Simulation summary

Formula, Case, Functional, Remark, Result
vitreous Ga2O3, one H2O molecule, PBE0-D3(BJ) on r2SCAN+rVV10 geometries, "not checked against measurements; a learned potential made the glass; for the intact gas, which may also react with the glass; may be too low, as a cell with no path isn't counted; in some cells the gas reacts beyond the saddle, or one of the path's saddles is unconfirmed, so the barrier may be too low, or a lower site may be missing", "barrier to diffusion (highest point of the easiest path through the glass, relative to the lowest site, median from one cell) 2.69 eV"
"a-SiCN:H (21 at.% H, Si46N32C26H28)", one Ne atom, rev-vdW-DF2 on r2SCAN+rVV10 geometries, "not checked against measurements; the glass is a bond-switching model; in some cells the top is approximate, as no saddle converged, or counted from a lower form of the glass", "median Ea for diffusion (highest transition state on the easiest route through the glass vs. the most stable site, n = 5 cells) 1.24 eV"
vitreous AlN, one Ar atom, r2SCAN on r2SCAN+rVV10 geometries, "not checked against measurements; a learned potential made the glass; in some cells a lower path may be missing, or one of the path's saddles is unconfirmed, so the barrier may be too low, or counted from a lower form of the glass", "median Ea for diffusion (highest transition state on the easiest route through the glass vs. the most stable site, n = 5 cells) 4.94 eV"
"hydrogenated amorphous silicon, with 10% H (modelled as H12Si108)", one NH3 molecule, rev-vdW-DF2 on r2SCAN+rVV10 geometries, "not checked against measurements; a learned potential made the glass; for the intact gas, which may also react with the glass; in some cells the gas only turns or shifts at the saddle, or the barrier is only a lower bound for its path, or a lower path may be missing, or the top is approximate, as no saddle converged, or what the saddle joins is unconfirmed, or another electronic state may be lower, or counted from a lower form of the glass", "median Ea for diffusion (highest transition state on the easiest route through the glass vs. the most stable site, n = 5 cells) 3.53 eV"
amorphous SiBCN with 8% H (modelled as Si28B24N54C8H10), one N2 molecule, r2SCAN on r2SCAN+rVV10 geometries, "not checked against measurements; the glass is a bond-switching model; for the intact gas, which may also react with the glass; in some cells counted from a lower form of the glass, or what the saddle joins is unconfirmed, or the top is approximate, as no saddle converged", "median Ea for diffusion (highest transition state on the easiest route through the glass vs. the most stable site, n = 5 cells) 1.69 eV"
amorphous TiSi2O6, "one H2 molecule, at one cell's bottleneck, in a ring of 2 Ti, 4 Si and 6 O atoms, centred 1.94 Å from the nearest atom of the undisturbed glass, closest contact H to O 2.26 Å", PBE0-D3(BJ) on r2SCAN+rVV10 geometries, not checked against measurements; a learned potential made the glass; counted from a lower form of the glass, Ea for diffusion (highest transition state on the easiest route through the glass vs. the most stable site) 0.45 eV
Si30C10O55H30 model of organosilicate glass (SiCOH) with a methyl-to-silicon ratio of 1:3, "one CO molecule, at one cell's bottleneck, centred 1.69 Å from the nearest atom of the undisturbed glass, closest contact O to H 2.41 Å", PBE0-D3(BJ) on r2SCAN+rVV10 geometries, not checked against measurements; the glass is a bond-switching model; a lower site may be missing, Ea for diffusion (highest transition state on the easiest route through the glass vs. the most stable site) 0.77 eV